Simulation summary

Within r2SCAN+rVV10, a surface Ru atom (bonded to H and 9 Ru; level with the adsorbate-free surface's top heavy atom; one of 3 alike) beside intact adsorbed Hf(OtBu)4 on bare (0001)-oriented ruthenium surface (adsorption density 0.63 nm⁻²) is found to have a d(Ru–H) of 2.06 Å, a Ru-Ru bond length (min) of 2.56 Å and a longest Ru–Ru bond length of 2.75 Å.